r2SCAN gives interstitial O in amorphous In-Ga-Zn oxide (In:Ga:Zn = 2:1:2) (at a site where it rests at charge 0 as a peroxide ion, with O bonded to Ga at 1.88 Å, In at 2.24 Å, and O bonded to In at 2.19 Å, In at 2.24 Å, Fermi level at the conduction band minimum, against ½O2) (remark: a learned potential made the glass; not checked against measurements, and a related check on crystals missed; one site in one model) a charged-state formation energy (q = 0) of 0.87 eV.
rev-vdW-DF2//r2SCAN+rVV10 predicts that the removal of one surface atom as Ru(g) on initially clean RuAl(110) after adsorption of 16.0 Cl atoms per nm² (1.00 nm² slab cell) (remark: not checked against measurements; a rebuilt layer, which a real surface needn't reach; an upper bound; r2SCAN+rVV10's magnetism here may be an artefact) has a removal energy at the easiest site found, with any ligands taken from the surface of 7.86 eV.
r2SCAN molecular dynamics predicts that one impact of a neutral 50 eV Ar atom on bare (100) face of Si with tilted dimers in p(2×2) periodicity (incidence at 30° to the normal, projectile path 0.69 Å from Si at the surface top and 1.27 Å from Si 1.4 Å under the surface top, 0 K slab, depths from the highest atom of the host, negative above it) (remark: one trajectory, not a mean) has a potential energy gained by the system at time 24.8 fs of 10.51 eV, a potential energy gained by the system at time 32.3 fs of 8.60 eV, a potential energy gained by the system at time 94.3 fs of 29.03 eV, a potential energy gained by the system at time 229.3 fs of 29.66 eV, a potential energy gained by the system at time 376.3 fs of 26.07 eV and a potential energy gained by the system at time 520.3 fs of 23.43 eV.
r2SCAN+rVV10 gives SnSSe/PtSe$_2$ heterobilayer (top/bottom) in AbC/AcB stacking, upper layer S-Sn-Se bottom to top (sites labeled bottom to top, uppercase for anions and lowercase for cations, strained to the same lattice parameter) (remark: not checked against measurements) a valence-band maximum (VBM) energy referenced to the upper vacuum level, at a fraction 0.38 of the path from Γ to K of -5.542 eV, a VBM weight on layer 1 from the bottom of 92 %, a VBM weight on layer 2 from the bottom of 8 %, a vacuum-aligned CBM at M (top-side vacuum reference) of -5.077 eV, a CBM weight on layer 1 from the bottom of 2 % and a CBM weight on layer 2 from the bottom of 98 %.
r2SCAN+rVV10//rev-vdW-DF2 gives the reaction Rh(EtCp)(chd)* + O* → Rh(EtCp)* + cyclo[CH(O)CHCH2CH2CHCH]* on Rh(100) (chd: 1,3-cyclohexadiene) (remark: the same calculation in rev-vdW-DF2 missed its lab check; the path may rise further; only an estimate, as no saddle converged) a ΔE‡ from the separately adsorbed reactants of 0.49 eV.
dielectric-dependent range-separated hybrid r2SCAN gives Al replacing one Sn atom in isolated 1L puckered SnSe (remark: a further charge may be stable) a stable defect charge q (E$_F$ = midgap) of 1 e, a highest stable charge state of 1 e and a most negative thermodynamically stable charge of -1 e.
r2SCAN+rVV10 predicts that a short-circuited WSi$_2$(110)/wurtzite AlN(0001)/WSi$_2$(110) capacitor (8 cation planes thick, tetragonal WSi2 strained to fit the film, abrupt single-domain model, polarized from bottom to top, with one N vacancy in the outermost layer at the top interface, one per 75 Å², neutral cell, planes counted from the interface that the polarization points away from) (remark: not checked against measurements; an electrode reconstructed) has a Fermi-level-referenced band shift from the defect at cation plane 7 of -0.07 eV and a Fermi-level-referenced band shift from the defect at cation plane 8 of -0.16 eV.
PBEsol on HSE06 geometries predicts that Nb on Hf's site next to Zr on Hf's site in monoclinic HfO2 in P21/c (charge -1, spin 1, about C1 symmetry, nucleus: Hf with 7 O at 2.06 to 2.25 Å, 3.39 Å from the atom with the most spin) (remark: hardly checked against measurements for such a metal; the isotropic part lacks core polarization) has an isotropic hyperfine coupling constant of ¹⁷⁷Hf of 8.16 MHz and a ¹⁷⁷Hf dipolar HFC A$_{dip}$ (A∥ = A$_{iso}$ + 2A_dip) of -0.16 MHz.
harmonic transition-state theory on RPBE//rev-vdW-DF2 predicts that H loss from SiH$_3$Cl* to give SiH$_2$Cl* and H* on the Si-terminated (112) facet of tetragonal-phase MoSi$_2$ already carrying 19.4 Mo adatoms per nm² (slab cell with a surface area of 1.24 nm²) (remark: an adsorbed state may be short-lived; the path may rise further; only an estimate, as no saddle converged) has a log10 k$_b$ (s⁻¹ per site, unit coverages) at 300 °C of -8.3.
LC-ωPBE-D3(BJ)/SMD//B3LYP-D4 predicts that the Si-Si oxidation step for Si in NH$_3$/H$_2$O$_2$/H2O solution (cluster model: SiF$_3$-SiH$_3$) (3 extra explicit water molecules, etchant 1 M with components pre-complexed, non-lowest alternative, multi-step oxidation) (remark: this method missed its lab check) has a free energy of activation ΔG$_{act}$ (25 °C, max. rise from reactants or any prior minimum) of 56.0 kJ mol⁻¹.
HSE06 predicts that interstitial-type O defect near the boundary of non-crystalline ZrO$_2$ on non-crystalline Al$_2$O$_3$ (charge-dependent bonding (+2: 2 Al + 1 Zr, -2: 3 Al), 0.9 Å within a-Al$_2$O$_3$ from interface 1) (remark: one site in one model; the defect moves or rebonds away from this site; this method missed its lab check) has a (+2/0) charge transition level above the a-ZrO$_2$ VBM of 1.22 eV, an E$_{CBM}$(a-ZrO$_2$) − ε(+2/0) of 3.84 eV, a (+2/0) charge transition level above the a-Al$_2$O$_3$ VBM of 1.24 eV and an E$_{CBM}$(a-Al$_2$O$_3$) − ε(+2/0) of 4.19 eV.
r2SCAN gives an In atom (bonded to 5 O; 3.83 Å from the defect) at an O vacancy holding one H (charge -1; as H on metal; the missing O was bonded to 4 In; nearest metals In at 2.0 Å, In at 2.1 Å, In at 2.3 Å, In at 2.4 Å and In at 3.8 Å) in amorphous indium-gallium oxide (1:1 In:Ga) (remark: such values missed their lab check, which had only other elements; a learned potential made the glass; it may ionize in a larger cell; metals trap two of the electrons, and in HSE06 such forms are almost never as stable as charge +1) a C_Q(¹¹⁵In) of -160 MHz and an electric-field-gradient (EFG) asymmetry η of 0.55.
transition-state theory on rev-vdW-DF2//r2SCAN+rVV10 gives the reaction O-H* + Al2Me6 → O-Al2Me5* + CH4 (first ligand exchange) on hydroxylated α-Al$_2$O$_3$(0001), with 15.3 bridging OH per nm² (A$_{cell}$ = 1.37 nm²) (remark: r2SCAN+rVV10 missed its lab check on barriers; a lower path may exist) a log10(k/s⁻¹) from the adsorbed state at 100 °C of 3.8, a log10(k/s⁻¹) from the adsorbed state at 200 °C of 5.8, a log10(k/s⁻¹) from the adsorbed state at 300 °C of 7.1 and a log10(k/s⁻¹) from the adsorbed state at 400 °C of 8.0.
LC-ωPBE-D3(BJ)/SMD//B3LYP-D4 gives aqueous-phase scission of the silicon–oxygen bond in SiF$_3$-OSi(OH)$_3$ (a molecular model for SiO$_2$) by the F⁻ ion (extra explicit waters: 4, etchant: 1 M, mechanism: associative) (remark: this method missed its lab check; in ωB97M-V/SMD it lies below a neighboring minimum, so is no barrier from that side) a Gibbs energy ΔG of transition state 3 (involving 2 hydrogen transfers) at 25 °C referenced to the reactants at infinite separation of -7.0 kJ mol⁻¹ and a ΔG‡ of TS4 (H transfer) measured from the separated reactants at 25 °C of -12.4 kJ mol⁻¹.
HSE06 on r2SCAN geometries gives Mo_i in amorphous SrTiO$_3$ (net charge +5, Fermi energy at midgap, cell average over ground-state sites) (remark: not checked against measurements; a learned potential made the glass) a solution energy relative to a free Mo atom of -6.41 eV.
HSE06 on r2SCAN geometries predicts that heavily doped InP (F-43m) with 3.12% substitution of P by Cl ([Cl] = 6.1×10²⁰ cm⁻³) (periodic array of neutral dopants, at the undoped r2SCAN+rVV10 lattice, site symmetry m, no spin-orbit coupling) (remark: not checked against measurements) has a theoretical band gap E$_g$ of the undoped host of 1.393 eV.